ZnCd3As4O14 (C2)
functional: r2SCAN
hole effective mass m_h* harmonically averaged over directions: 1.628 m_e
frequency of the highest optical mode at Γ in the computed cell: 944.0 cm^-1

rubidium sodium gold phosphide RbNaAu4P2 (I-4)
functional: r2SCAN
hole effective mass m_h* harmonically averaged over directions: 0.329 m_e

Ca3SiO5 (P-43m)
functional: BEEF-vdW
remark: doubtful
hole effective mass m_h* harmonically averaged over directions: 2.140 m_e

sodium gallium selenide NaGaSe2 (I4/mcm)
functional: WC
hole effective mass m_h* harmonically averaged over directions: 0.589 m_e
frequency of the highest optical mode at Γ in the computed cell: 280.1 cm^-1

silver hafnium vanadium oxide AgHfVO5 (C2/c)
functional: r2SCAN
remark: doubtful: it relaxed to a cell whose proportions differ from the given one's by over 8%
hole effective mass m_h* harmonically averaged over directions: 3.661 m_e

Li7O2Cl3 (I4/mmm)
functional: vdW-DF3-opt1
remark: doubtful
hole effective mass m_h* harmonically averaged over directions: 1.593 m_e

barium zinc bismuth hydride BaZnBiH (P3m1)
functional: LDA
hole effective mass m_h* harmonically averaged over directions: 0.094 m_e

gallium aluminum nitride Ga2Al3N5 (Imm2)
functional: r2SCAN
hole effective mass m_h* harmonically averaged over directions: 0.801 m_e
isotropic shear modulus μ (Hill approximation): 123.7 GPa
Young's modulus (Voigt–Reuss–Hill average): 309.2 GPa
ν_VRH: 0.250
Vickers hardness (empirical model): 18.68 GPa

Sn2PbSiO8 (Imm2)
functional: mBEEF
hole effective mass m_h* harmonically averaged over directions: 1.585 m_e

HgZn4S3Te2 (Imm2)
functional: vdW-DF-C09
hole effective mass m_h* harmonically averaged over directions: 0.487 m_e

magnesium indium aluminum oxide Mg2In3AlO8 (R-3m)
functional: PBEsol
hole effective mass m_h* harmonically averaged over directions: 1.313 m_e
isotropic shear modulus μ (Hill approximation): 66.33 GPa
Young's modulus (Voigt–Reuss–Hill average): 173.2 GPa
elastic modulus C11: 243.6 GPa
elastic modulus C12: 107.9 GPa

titanium platinum lead silicide Ti4Pt4Pb3Si (Amm2)
functional: PBEsol
hole effective mass m_h* harmonically averaged over directions: 0.682 m_e
isotropic shear modulus μ (Hill approximation): 52.69 GPa
Young's modulus (Voigt–Reuss–Hill average): 140.8 GPa
ν_VRH: 0.336
longitudinal sound velocity v_l (polycrystalline): 4.298 km s⁻¹

OsPSb (Pmn21)
functional: PBEsol
hole effective mass m_h* harmonically averaged over directions: 0.877 m_e
isotropic shear modulus μ (Hill approximation): 117.2 GPa
Young's modulus (Voigt–Reuss–Hill average): 288.3 GPa
ν_VRH: 0.231
longitudinal sound velocity v_l (polycrystalline): 5.600 km s⁻¹

AlGa2NO7 (Cm)
functional: PBEsol
hole effective mass m_h* harmonically averaged over directions: 2.621 m_e

barium yttrium oxide Ba2Y2O5 (C2/m)
functional: BEEF-vdW
hole effective mass m_h* harmonically averaged over directions: 1.471 m_e
isotropic shear modulus μ (Hill approximation): 39.01 GPa
Young's modulus (Voigt–Reuss–Hill average): 102.9 GPa
ν_VRH: 0.319
longitudinal sound velocity v_l (polycrystalline): 5.168 km s⁻¹

lithium strontium rhodium fluoride LiSrRhF6 (P312)
functional: r2SCAN-L
remark: doubtful
hole effective mass m_h* harmonically averaged over directions: 7.720 m_e

La2C2P4ClF (Pm)
functional: r2SCAN+SOC
remark: doubtful: the gap is so narrow that the bands may be inverted
hole effective mass m_h* harmonically averaged over directions: 0.301 m_e

NaBO2 (I-42d)
functional: r2SCAN
remark: doubtful
hole effective mass m_h* harmonically averaged over directions: 1.717 m_e

Al2PAs (R3m)
functional: PBEsol
hole effective mass m_h* harmonically averaged over directions: 0.280 m_e
isotropic shear modulus μ (Hill approximation): 42.71 GPa
Young's modulus (Voigt–Reuss–Hill average): 108.6 GPa
elastic modulus C11: 144.5 GPa
elastic modulus C12: 51.10 GPa

LuScCF2 (C2/m)
functional: r2SCAN+D3(BJ)
remark: doubtful
hole effective mass m_h* harmonically averaged over directions: 0.884 m_e

calcium zinc selenide Ca4ZnSe5 (R-3m)
functional: OFR2
hole effective mass m_h* harmonically averaged over directions: 0.457 m_e

lithium gold hydride Li2AuH5 (I4mm)
functional: r2SCAN
hole effective mass m_h* harmonically averaged over directions: 0.434 m_e

Rb3NbSe3Te (R3m)
functional: LDA
hole effective mass m_h* harmonically averaged over directions: 1.651 m_e

Zn5Se4Te (R3m)
functional: LDA
hole effective mass m_h* harmonically averaged over directions: 0.237 m_e

FrNa2AsTe4 (I-42m)
functional: TASK
hole effective mass m_h* harmonically averaged over directions: 1.402 m_e

Rb2BiSbO4 (C2)
functional: PBEsol
hole effective mass m_h* harmonically averaged over directions: 2.077 m_e
isotropic shear modulus μ (Hill approximation): 13.69 GPa
Young's modulus (Voigt–Reuss–Hill average): 34.86 GPa
frequency of the highest optical mode at Γ in the computed cell: 585.0 cm^-1
excess enthalpy over a mechanical mixture of C2/c RbSbO2 and C2/c RbBiO2: 0.202 meV atom⁻¹
ν_VRH: 0.274

BiTeS2 (C2)
functional: HSE06+D3(BJ)
remark: doubtful
hole effective mass m_h* harmonically averaged over directions: 0.544 m_e

magnesium gallium sulfide MgGa2S4 (Cmcm)
functional: r2SCAN
remark: doubtful
hole effective mass m_h* harmonically averaged over directions: 0.619 m_e

mercury zinc telluride HgZn3Te4 (Cm)
functional: r2SCAN+D3(BJ)
hole effective mass m_h* harmonically averaged over directions: 0.228 m_e

Sn3Ge3S3TeSe2 (Cm)
functional: r2SCAN
hole effective mass m_h* harmonically averaged over directions: 0.323 m_e
frequency of the highest optical mode at Γ in the computed cell: 230.9 cm^-1
excess enthalpy over a mechanical mixture of R3m SnGeSTe and R3m SnGeSSe: 0.836 meV atom⁻¹

Li2BiSbS4 (P2/m)
functional: TASK
hole effective mass m_h* harmonically averaged over directions: 1.114 m_e

vanadium zinc bromide VZnBr4 (C2/m)
functional: HSE06+D3(BJ)
remark: not the ground state
hole effective mass m_h* harmonically averaged over directions: 2.052 m_e
isotropic shear modulus μ (Hill approximation): 15.20 GPa
Young's modulus (Voigt–Reuss–Hill average): 38.59 GPa
largest atomic spin magnetic moment: 2.693 Bohr magnetons
ν_VRH: 0.269